Calculated properties

Calculations on cubic Sn₃As₂ (space group Pn3̄m, #224) (under an applied pressure of 0.5 GPa) with DFT (PBEsol) yield a lattice parameter a of 6.664 angstrom, a density of 5.677 g cm⁻³, a mean NN distance of 2.886 angstrom, a minimum distance from Sn to its nearest neighbors of 2.886 angstrom, a maximum first-shell Sn–neighbour separation r_max of 2.886 angstrom and a (V − V0)/V0 of -1.019 %.
With DFT (PBEsol), we obtain for orthorhombic Sr₂GaAl₂Ge (space group Pmm2, #25) (biaxial ε∥ = +0.75%, (100) plane) a lattice parameter a of 4.334 angstrom, a cell parameter along the b axis of 4.738 angstrom, a cell parameter along the c axis of 7.565 angstrom, a density of 3.972 g cm⁻³, a mean NN distance of 2.815 angstrom and a minimum distance from Al to its nearest neighbors of 2.490 angstrom.